First-principles data

Calculations on Cu4ScInAl2S4Se4 [C2] with r2SCAN yield a volume per atom of 21.2 Å³/atom.
Calculations on Ni4CuPt2Rh [I4/mmm] with r2SCAN yield a volume per atom of 12.5 Å³/atom.